Simulation summary

V_N near the Al₂O₃/GaN(0001) interface, depth 6.2 Å in GaN, interface 2 = N-polar (0001̄) GaN meeting Al₂O₃, 4 Ga nearest neighbours; HSE06 (remark: one site in one model; a metastable level; this method missed its lab check); E(+3/+2) − E_V, with E_V of GaN: 0.43 eV; E_c − E(+3/+2), GaN: 2.78 eV; trap energy E_T − E_V for the +3/+2 transition, with respect to the a-Al₂O₃ valence band: 1.93 eV; depth of the (+3/+2) defect level below the conduction band edge of amorphous Al₂O₃: 3.51 eV; E(+2/+1) − E_V, with E_V of GaN: 0.35 eV; E_c − E(+2/+1), GaN: 2.86 eV
HfZrO4 (space group Pc), W on Hf's site next to a vacancy of Zr, an ordered alloy, in its lowest form at each charge; HSE06 (remark: not checked against measurements); relaxation volume for q = -2, E_F at the VBM: 6.9 Å^3; V_rel (q = -2, E_F = CBM): 3.4 Å^3; dE_f/dε_∥ ((001) biaxial strain, tension positive, charge state -2, E_F = E_VBM): -95 meV/%; dE^f/dε under [100] uniaxial tension, charge state -2, E_F = E_V: -45 meV/%
w-AlN:Sc with Sc at 45.8% of cation sites, zero stress, one Al₂₆Sc₂₂N₄₈ special quasirandom structure (SQS), single-domain; r²SCAN (remark: uncertain, as one strain is very soft); piezoelectric coefficient d31: -19.1 pm/V; piezoelectric coefficient d15: -1.6 pm/V
Cl adatom on the Si-terminated (101̄2) surface of TaSi₂; detailed balance with unit sticking on r2SCAN+rVV10//rev-vdW-DF2 (remark: the same calculation in rev-vdW-DF2 missed its lab check on binding energies); common logarithm of the desorption rate coefficient k_des in s⁻¹ at 200 °C: -24.7; common logarithm of the desorption rate coefficient k_des in s⁻¹ at 300 °C: -17.9; common logarithm of the desorption rate coefficient k_des in s⁻¹ at 400 °C: -13.1
single Cu atom on freestanding pristine monolayer 1T-PtSe₂, in its adsorbed configuration; r2SCAN+rVV10 (remark: this method missed its lab check); distance of the atom from the monolayer mid-plane: 2.50 angstrom
pristine molybdenum (110) substrate, C atom (in C4H10Ga; bonded to 3 H and C; C-C 1.52 Å) of reacted GaEt3 (split into C4H10Ga (on Mo) and C2H5 (on Mo)), adsorbed at an areal density of 0.89/nm²; PBEsol ΔSCF on r2SCAN+rVV10 geometries (remark: not checked against measurements; other products may be lower); C 1s CLS (reference: C bonded to 3 H and C in gas-phase Et3Ga, work function φ of the adsorbate-free surface added): -0.98 eV
F on O's site in amorphous In-Ga-Zn oxide (In:Ga:Zn = 1:3:6); HISS (remark: a learned potential made the glass; not checked against measurements); std. dev. of ΔE_r among sites (O vacancy filling, reactant ½F₂, charge state 0 to +1, Fermi level at the CB minimum): 0.39 eV; std. dev. of ΔE_r among sites (O vacancy filling, reactant ½F₂, charge state +2 to +1, Fermi level at the CB minimum): 0.42 eV
5-layer stack of InSe in AbbA CaaC AbbA CaaC AbbA stacking, anion positions in capital letters, lowest atomic plane first; HSE06 on r2SCAN+rVV10 geometries (remark: not checked against measurements); VBM with respect to the top-side vacuum level (at 0.09 of the way from Γ to M): -5.876 eV; VBM weight on layer 1 from the bottom: 9 %; VBM weight on layer 2 from the bottom: 25 %; VBM weight on layer 3 from the bottom: 32 %; VBM weight on layer 4 from the bottom: 25 %; VBM weight on layer 5 from the bottom: 9 %
alpha-quartz SiO2 (space group P3221), Hf on Si's site next to interstitial H, charge +1, atom: Si with 4 O at 1.58 to 1.71 Å, 2.3 Å from the defect; PBEsol ΔSCF on r2SCAN geometries (remark: such values missed their lab check; the frozen core may make Si's shifts 10 to 20% too large); Si 2p binding energy shift with respect to the pristine bulk: 1.42 eV
a shorted capacitor of polar (Pca21) HfO2 (001) between Ti(0001) electrodes, 8 cation planes thick, hcp Ti strained to fit the film, abrupt single-domain model, polarization counted from cubic fluorite; PBEsol on r2SCAN+rVV10 geometries (remark: the same calculation in r2SCAN+rVV10 missed its lab check; includes any change in the interface's bonding); change in electron Schottky barrier height on polarization reversal (P away from minus toward the electrode): 0.24 eV
α-AlF₃(011̄2), 5c site, ligand transfer F* + AlCl(CH3)2 → CH3* + AlFCl(CH3), which hands CH3 to a top Al atom (originally bonded to 5 F), surface unit cell of 1.92 nm²; r2SCAN+rVV10 (remark: not checked against measurements); adsorption energy of the reactant in the initial state, negative when bound: -2.20 eV; reaction energy from the separated reactants to the separated products: 0.89 eV; energy of the adsorbed product state with respect to the separated reactants: -2.02 eV; desorption energy of the product molecule: 2.91 eV
amorphous In-Ga-Zn oxide (In:Ga:Zn = 2:2:1), O atom (bonded to 2 In and 1 Ga; 2.80 Å from the defect) at interstitial H (charge -1; as H on metal; nearest metals In at 1.8 Å, Ga at 2.7 Å, In at 2.9 Å, Ga at 3.3 Å and Ga at 3.7 Å); HSE06 on r2SCAN geometries (remark: such values missed their lab check; a learned potential made the glass; usually not the lowest form at this charge; includes a lasting rearrangement of the glass); ¹⁷O QCC (C_Q): 4.58 MHz
SiH2N(C(CH3)(NCH3))(CH3) adsorbed on Ru(10-11); optB88-vdW//rev-vdW-DF2 (remark: the same calculation in rev-vdW-DF2 missed its lab check; some starts fell apart, so it may be short-lived); formation energy (gas-phase reference states: CH₄, NH₃, SiH₄, H₂): 0.46 eV
monoclinic hafnium(IV) oxide (space group P2₁/c), beryllium-for-hafnium substitution, using elemental reference phases for the atomic chemical potentials; HSE06 (remark: a hybrid suits this metal reservoir poorly; not checked against measurements); defect formation energy at mid-gap: 5.58 eV; energetically most favorable charge state, Fermi level halfway between VBM and CBM: -2 e; defect formation energy of the -2 charge state for E_F at the valence band edge: 11.26 eV
isolated system of one neutral magnesium atom and one neutral molybdenum atom, lowest-energy electronic state found; scalar-relativistic r2SCAN; highest occupied molecular orbital (HOMO) energy at r = 0.5 Å: -4.61 eV; highest occupied molecular orbital (HOMO) energy at r = 0.6 Å: -4.96 eV; highest occupied molecular orbital (HOMO) energy at r = 0.7 Å: -4.63 eV; highest occupied molecular orbital (HOMO) energy at r = 0.8 Å: -3.61 eV; highest occupied molecular orbital (HOMO) energy at r = 0.9 Å: -3.79 eV; highest occupied molecular orbital (HOMO) energy at r = 1 Å: -3.77 eV
CHC adsorbed on the Ir(111) surface precovered with 3.9 × 10^14 I atoms/cm², 1.03 nm² surface supercell; rev-vdW-DF2 (remark: this method missed its lab check on clean surfaces); formation energy referenced to gas-phase CH₄ and H₂: 3.09 eV; change in adsorption energy relative to the clean surface (positive = weaker binding): 0.59 eV
In-Ga-O in the amorphous phase (In:Ga at. ratio 3:1), O atom (bonded to 4 In; 3.54 Å from the defect) at an O vacancy (charge 0; the missing O was bonded to 4 In; nearest metals In at 1.9 Å, In at 2.1 Å, In at 2.3 Å, In at 3.0 Å and Ga at 3.2 Å); HSE06 on r2SCAN geometries (remark: such values missed their lab check; a learned potential made the glass; it may ionize in a larger cell); ¹⁷O QCC (C_Q): 1.85 MHz
gas-phase protolysis Ir(acac)(CO)2 + HI → IrI(CO)2 + Hacac, Hacac: acetylacetone (enol), acac: acetylacetonate; transition-state theory with Eckart tunneling on PBE0-D3(BJ)//ωB97X-D3(BJ) (remark: the same calculation in ωB97M-V missed its lab check on rates); log10 of the bimolecular rate constant in cm³/(molecule·s) at 100 °C (high-pressure limit): -20.5; log10 of the bimolecular rate constant in cm³/(molecule·s) at 200 °C (high-pressure limit): -19.0; log10 of the bimolecular rate constant in cm³/(molecule·s) at 300 °C (high-pressure limit): -18.0; log10 of the bimolecular rate constant in cm³/(molecule·s) at 400 °C (high-pressure limit): -17.3
amorphous indium gallium zinc oxide with an atomic ratio of In:Ga:Zn = 1:3:2, Zn atom (bonded to 4 O; 3.35 Å from the defect) at an O vacancy (charge +2; the missing O was bonded to 3 Ga; nearest metals Ga at 1.7 Å, Ga at 1.9 Å, Zn at 3.1 Å, Zn at 3.3 Å and Ga at 3.4 Å); r²SCAN (remark: not checked against measurements; a learned potential made the glass; includes a lasting rearrangement of the glass; without the cell's charged background, about 0.2 eV higher per unit of positive charge; with the core hole its sign may differ); Zn 1s binding energy shift in the initial-state approximation, relative to the Zn mean in the pristine film: 0.07 eV; initial-state Zn 1s core-level binding energy shift relative to the same atom in the defect-free structure: 0.11 eV
wurtzite GaN co-doped with Mg (8.33% of cation sites) and Si (8.33% of cation sites), (0001) film, in-plane biaxial strain 0%, a single quasi-random Ga₄₀Mg₄Si₄N₄₈ configuration; r2SCAN+rVV10; ρ: 5.658 g/cm^3; effective polar phonon frequency for E ⊥ c: 556 cm^-1; c-axis effective polar phonon wavenumber: 532 cm^-1
a-Si₃N₄ with 4.3 NH₂/nm² and 4.3 NH/nm², etch step (*N)2SiF2 + HF(g) + NH3(g) → (*N)SiF3 + *NH + NH3(g) (HF breaking the Si-N back bond, with NH3 as the proton's relay; once the site has reacted with 1 HF), at the silicon atom that originally has 1.59 and 1.61 Å Si-F bonds and 1.73 and 1.75 Å Si-N bonds, losing the 1.75 Å bond, 1.16 nm² per cell; r2SCAN+rVV10 (remark: this method missed its lab check on barriers; a lower path may exist; its edge-sharing tetrahedra may be unusually reactive; one patch of a glass that a learned potential made; one site of one small amorphous model; the surface is metastable, as it has a lower form); forward barrier from the adsorbed state: 1.22 eV; barrier height relative to the separated reactants: -0.05 eV; reverse barrier height measured from the adsorbed product state: 1.83 eV
gas-phase reaction AsH2(OH) → AsH2 + OH; CCSD(T)//PBE0-D3(BJ) (remark: not checked against measurements); enthalpy of bond dissociation at 298 K: 317.2 kJ/mol
monoclinic gallium sesquioxide, nitrogen in an interstitial position, global-minimum configuration found for each charge state; DD-r2SCAN (remark: not checked against measurements); E(1-/0) - E_VBM: 3.51 eV; shift per unit pressure of the (0/-1) defect level measured from the valence band edge, E_T − E_V: -9 meV/GPa; pressure coefficient of the (0/-1) transition level relative to the conduction band, as depth below the CBM: 54 meV/GPa
tetragonal (P42/nmc) ZrO2 with Co on 9.38% of the cation sites and compensating vacancies on 4.69% of the O sites, stress-free, one quasi-random Zr29Co3O61 cell; r²SCAN (remark: not checked against measurements); min(a_pc, b_pc, c_pc): 5.085 angstrom; intermediate pseudocubic lattice parameter: 5.086 angstrom; largest pseudocubic lattice parameter: 5.165 angstrom
deprotonation of [CrO₂(OH)₂] to [CrO₃(OH)]⁻ and H⁺ in aqueous solution; r2SCAN-D4/SMD//B3LYP-D4 with 12 explicit outer waters (remark: the same calculation in ωB97M-V/SMD missed its lab check; the method's mean absolute error on like measurements is 2.6 log units; a species often fell apart among outer waters); acidity constant pK_a at 25 °C: -4.0
oxygen vacancy (V_O) close to the interface between amorphous Al₂O₃ and amorphous InGa₃Zn₂O₈, interface 2, depth 1.6 Å into a-InGa₃Zn₂O₈, CN(Ga) = 1, CN(Zn) = 2; TASK (remark: one site in one model; the glass itself may hold the carrier; includes a wider rearrangement of the stack; a lower structure may be missing; the same calculation in HSE06 missed its lab check); trap energy E_T − E_V for the +2/0 transition, with respect to the a-InGa₃Zn₂O₈ valence band: 2.70 eV
SiI₂CH₂CHCH₂* → SiICH₂CHCH₂* + I* step on the Si-terminated IrSi(011) slab (axes b < a < c); rev-vdW-DF2 (remark: the saddle has no imaginary mode on a rigid slab); Si-I bond length in the transition state (breaking bond): 2.80 angstrom; Bader charge on the adsorbate in the transition state (net): -0.81 e; ΔZPE‡ (forward): -0.01 eV
pristine copper (111) substrate, surface Cu atom (bonded to 9 Cu, and to N of the adsorbate; 0.1 Å above the adsorbate-free surface's top heavy atom) beside reacted N2O (split into N2 (on Cu) and O (on Cu)), adsorbed at an areal density of 1.14/nm²; RPBE ΔSCF on r2SCAN+rVV10 geometries (remark: other products may be lower); binding energy of the Cu 2p3/2 photoemission line (zero at the Fermi level, calibrated using one measured line): 932.84 eV; E_B(Cu 2p3/2) − E_B(substrate Cu 2p3/2): 0.03 eV
anosovite-type tritantalum pentanitride, iron-for-tantalum substitution, at the 4c site, 6-fold coordinated by nitrogen (mean distance 2.08 Å), iron and tantalum chemical potentials of 0 and -1.68 eV with the elements taken as zero; r2SCAN with HSE06 band edges (remark: not checked against measurements); defect formation energy of the -3 charge state for E_F at the valence band edge: 8.24 eV; defect formation energy at mid-gap: 3.92 eV
aluminium (space group Fm3̄m), Al-site Ti impurity at the edge dislocation (b = 1/2⟨110⟩), Burgers vector b = 1/2⟨110⟩, ξ = ⟨112⟩, glide on (111), linear defect density of 1 per 9.8 Å; r2SCAN on PBEsol geometries (remark: this method missed its lab check; only the best place tried, as it's hardly bound or is repelled); dislocation binding energy E_b (E_b > 0 means attraction): 0.00 eV
an extra Mg atom in amorphous Ta2N, relaxed from the largest voids, mean over sites; r²SCAN (remark: a learned potential made the glass); net atomic charge of Mg from Bader analysis, saddle point of the easiest hop: 1.56 e; QTAIM atomic volume of Mg at the saddle point of the hop with the smallest migration barrier: 5.2 Å^3; m_Mg at the transition state (TS) of the lowest-barrier hop: 0.0 μ_B; minimum Mg–neighbour separation at the saddle point of the most facile hop: 2.03 angstrom
θ-aluminum(III) oxide, complex of a vacant oxygen site and hydrogen in an interstitial position, charge -1, at a 3-fold site of O, Cs symmetry, local vibrational mode: the highest of 3, an asymmetric Al-H-Al stretch; r²SCAN; Δω_harm (H→D at the defect): -612.8 cm^-1; harmonic isotopic frequency ratio ω_H/ω_D (D substituted for the H atom of the defect): 1.399